compound, system, method, remark, result
adsorbate-free Ni (111) facet, "C atom (in C5MoO5; bonded to O and Mo; one of 2 alike) of reacted Mo(CO)6 (split into C5MoO5 (on Ni) and CO (on Ni)), coverage 1.20 per nm²", r2SCAN+rVV10, other products may be lower, bond length C-O 1.14 Å; bond length C-Mo 2.03 Å; height above the adsorbate-free surface's top heavy atom 3.9 Å
amorphous HfO2 with 6.7 OH groups/nm², "C atom (bonded to O and 3 C) of intact adsorbed tBuOH, coverage 0.84 per nm²", r2SCAN+rVV10, "one small patch, and a learned potential made the glass", bond length C-O 1.46 Å; bond length C-C 1.52 Å; height above the adsorbate-free surface's top heavy atom -0.3 Å